Simulation summary

r²SCAN shifted to the HSE06 gap gives LiAuC2 (No. 187) a long-wavelength limit of the optical refractive index n_∞ of 2.30, a high-frequency dielectric constant of 5.28, a refractive index at a wavelength of 589 nm of 2.51, a double refraction at long wavelengths of 0.667, an optical birefringence at 589 nm of 0.778 and an optical absorption edge at 1 μm⁻¹ (direct transitions only) of 2.77 eV.
r²SCAN shifted to the HSE06 gap predicts that KIrTeO6 (Imma) has a long-wavelength limit of the optical refractive index n_∞ of 2.58, a high-frequency dielectric constant of 6.66, a refractive index at a wavelength of 589 nm of 3.06, a double refraction at long wavelengths of 0.877, an optical birefringence at 589 nm of 2.191 and an optical absorption edge at 1 μm⁻¹ (direct transitions only) of 1.60 eV.
r²SCAN+rVV10 shifted to the HSE06 gap predicts that KNaPdTe2 (No. 36) has a long-wavelength limit of the optical refractive index n_∞ of 2.80, a high-frequency dielectric constant of 7.83, a refractive index at a wavelength of 589 nm of 3.99, a double refraction at long wavelengths of 0.851, an optical birefringence at 589 nm of 2.286 and an optical absorption edge at 1 μm⁻¹ (direct transitions only) of 1.84 eV.
r²SCAN shifted to the HSE06 gap gives EuI2·2H2O (C2/c) a long-wavelength limit of the optical refractive index n_∞ of 1.82, a high-frequency dielectric constant of 3.32, a refractive index at a wavelength of 589 nm of 1.86, a double refraction at long wavelengths of 0.102, an optical birefringence at 589 nm of 0.110 and a V-number of 31.
r²SCAN+U shifted to the HSE06 gap predicts that La3UO7 (Cmcm) has a long-wavelength limit of the optical refractive index n_∞ of 2.02, a high-frequency dielectric constant of 4.07, a refractive index at a wavelength of 589 nm of 2.06, a double refraction at long wavelengths of 0.051, an optical birefringence at 589 nm of 0.053 and a V-number of 36.
r²SCAN+rVV10 shifted to the HSE06 gap gives C10H9I3N2 (No. 2) a long-wavelength limit of the optical refractive index n_∞ of 2.27, a high-frequency dielectric constant of 5.15, a refractive index at a wavelength of 589 nm of 2.94, a double refraction at long wavelengths of 1.266, an optical birefringence at 589 nm of 2.540 and an optical absorption edge at 1 μm⁻¹ (direct transitions only) of 2.30 eV.
r²SCAN+U shifted to the HSE06 gap gives Mn3Sn2V(PO4)6 (No. 146) a long-wavelength limit of the optical refractive index n_∞ of 1.90, a high-frequency dielectric constant of 3.63, a refractive index at a wavelength of 589 nm of 2.08, a double refraction at long wavelengths of 0.034, an optical birefringence at 589 nm of 0.021 and an optical absorption edge at 1 μm⁻¹ (direct transitions only) of 2.29 eV.
r²SCAN shifted to the HSE06 gap gives K2LiAl3F12 (No. 166) a long-wavelength limit of the optical refractive index n_∞ of 1.36, a high-frequency dielectric constant of 1.84, a refractive index at a wavelength of 589 nm of 1.36, a double refraction at long wavelengths of 0.004, an optical birefringence at 589 nm of 0.005 and a V-number of 130.
r²SCAN shifted to the HSE06 gap with spin–orbit coupling gives PbTh(PO4)2 (P-1) a long-wavelength limit of the optical refractive index n_∞ of 1.87, a high-frequency dielectric constant of 3.51, a refractive index at a wavelength of 589 nm of 1.90, a double refraction at long wavelengths of 0.038, an optical birefringence at 589 nm of 0.039 and a V-number of 49.
r²SCAN+U shifted to the HSE06 gap predicts that Al9CrO12(BO3)2 (No. 1) has a long-wavelength limit of the optical refractive index n_∞ of 1.60, a high-frequency dielectric constant of 2.56, a refractive index at a wavelength of 589 nm of 1.61, a double refraction at long wavelengths of 0.025, an optical birefringence at 589 nm of 0.026 and a V-number of 73.
r²SCAN+rVV10 shifted to the HSE06 gap predicts that NaH3 (No. 12) has a long-wavelength limit of the optical refractive index n_∞ of 1.46, a high-frequency dielectric constant of 2.14, a refractive index at a wavelength of 589 nm of 1.49, a double refraction at long wavelengths of 0.093, an optical birefringence at 589 nm of 0.104 and a V-number of 21.
r²SCAN shifted to the HSE06 gap gives Ra2Fe2OSe2F2 (I4/mmm) a long-wavelength limit of the optical refractive index n_∞ of 2.11, a high-frequency dielectric constant of 4.46, a refractive index at a wavelength of 589 nm of 2.18, a double refraction at long wavelengths of 0.121, an optical birefringence at 589 nm of 0.155 and a V-number of 20.
r²SCAN+U+rVV10 shifted to the HSE06 gap predicts that TiI2Cl (Cmcm) has a long-wavelength limit of the optical refractive index n_∞ of 2.22, a high-frequency dielectric constant of 4.93, a refractive index at a wavelength of 589 nm of 2.43, a double refraction at long wavelengths of 0.229, an optical birefringence at 589 nm of 0.343 and an optical absorption edge at 1 μm⁻¹ (direct transitions only) of 2.38 eV.
r²SCAN shifted to the HSE06 gap predicts that Ag3B5O9 (No. 19) has a long-wavelength limit of the optical refractive index n_∞ of 1.85, a high-frequency dielectric constant of 3.42, a refractive index at a wavelength of 589 nm of 1.88, a double refraction at long wavelengths of 0.038, an optical birefringence at 589 nm of 0.043 and a V-number of 31.
r²SCAN+rVV10 shifted to the HSE06 gap predicts that Ca3Ga2Sb4 (No. 15) has a long-wavelength limit of the optical refractive index n_∞ of 3.54, a high-frequency dielectric constant of 12.6, a refractive index at a wavelength of 589 nm of 4.65, a double refraction at long wavelengths of 0.285, an optical birefringence at 589 nm of 1.127 and an optical absorption edge at 1 μm⁻¹ (direct transitions only) of 1.28 eV.
r²SCAN shifted to the HSE06 gap gives YSiF7 (No. 4) a long-wavelength limit of the optical refractive index n_∞ of 1.43, a high-frequency dielectric constant of 2.04, a refractive index at a wavelength of 589 nm of 1.43, a double refraction at long wavelengths of 0.015, an optical birefringence at 589 nm of 0.016 and a V-number of 120.